At the r2SCAN+SOC level, trigonal WTeSe (P-3m1, #164) shows a valence spin splitting of 0.00 meV, a valence spin splitting coefficient α of 0.00 eV Å, a conduction spin splitting of 0.00 meV and a conduction spin splitting coefficient α of 0.00 eV Å.

According to r2SCAN+SOC, hexagonal ordered Li$_{3}$As$_{0.5}$P$_{0.5}$ (P-6m2, #187) has a valence spin splitting of 0.00 meV and a conduction spin splitting of 1 meV.

According to r2SCAN+SOC, cubic WFeSi (F-43m, #216) has a valence spin splitting of 13 meV, a valence spin splitting coefficient α of 0.23 eV Å, a conduction spin splitting of 0.00 meV and a conduction spin splitting coefficient α of 0.26 eV Å.

At the r2SCAN+SOC level, monoclinic Sr$_{2}$LaNbO$_{6}$ (P2$_{1}$/c, #14) shows a valence spin splitting of 0.00 meV, a valence spin splitting coefficient α of 0.00 eV Å, a conduction spin splitting of 0.00 meV and a conduction spin splitting coefficient α of 0.00 eV Å.

According to r2SCAN+SOC, monoclinic BaLaZrN$_{3}$ (P2$_{1}$/m, #11) has a valence spin splitting of 0.00 meV, a valence spin splitting coefficient α of 0.00 eV Å, a conduction spin splitting of 0.00 meV and a conduction spin splitting coefficient α of 0.00 eV Å.

According to r2SCAN+SOC, topaz-type Al$_{2}$GeO$_{4}$F$_{2}$ has a valence spin splitting of 0.00 meV, a valence spin splitting coefficient α of 0.00 eV Å, a conduction spin splitting of 0.00 meV and a conduction spin splitting coefficient α of 0.00 eV Å.

At the r2SCAN+SOC level, Ag₂ThF₆ (Immm, no. 71) shows a valence spin splitting of 0.00 meV, a valence spin splitting coefficient α of 0.00 eV Å, a conduction spin splitting of 0.00 meV and a conduction spin splitting coefficient α of 0.00 eV Å.

According to r2SCAN+SOC, monoclinic Sr$_{6}$Bi$_{3}$P (P2$_{1}$/c, #14) has a valence spin splitting of 0.00 meV, a valence spin splitting coefficient α of 0.00 eV Å, a conduction spin splitting of 0.00 meV and a conduction spin splitting coefficient α of 0.00 eV Å.

At the r2SCAN+SOC level, triclinic C$_{3}$H$_{4}$N$_{8}$O$_{4}$ (P-1, #2) shows a valence spin splitting of 0.00 meV, a valence spin splitting coefficient α of 0.00 eV Å, a conduction spin splitting of 0.00 meV and a conduction spin splitting coefficient α of 0.00 eV Å.

At the r2SCAN+SOC level, cubic Cs$_{2}$TlInBr$_{6}$ (Fm-3m, #225) shows a valence spin splitting of 0.00 meV, a valence spin splitting coefficient α of 0.00 eV Å, a conduction spin splitting of 0.00 meV and a conduction spin splitting coefficient α of 0.00 eV Å.

According to r2SCAN+SOC, trigonal LiNbO$_{3}$ has a valence spin splitting of 2 meV and a conduction spin splitting of 57 meV.

At the r2SCAN+SOC level, orthorhombic Sr$_{2}$InAlTe$_{5}$ (Cmc2$_{1}$, #36) shows a valence spin splitting of 0.00 meV, a valence spin splitting coefficient α of 0.10 eV Å and a conduction spin splitting of 3 meV.